Computed values

Formula & Symmetry & System & Functional & Remark & Result \\
\hline
Ruddlesden-Popper SrSm2Al2O7 & - & - & HSE06 & 4f levels left out & calculated electronic band gap 5.06 eV \\
Cu5 Pt7 & No. 25 & - & r2SCAN+rVV10 & - & calculated density 17.04 g/cc; energy relative to the most stable decomposition products 35 meV/atom; atomisation energy per atom 5.42 eV per atom; Fermi-level density of states 0.71 per eV per atom \\
Ba3AlAs3 & Cmce & - & a thermal average over PBEsol's bands (fitted to HSE06's) & - & electron conductivity mass m*c from the HSE06 band structure 0.687 m0 \\
Ca2 Na5 & No. 166 & (10-14) slab & PBEsol & - & surface energy 0.32 J/m² \\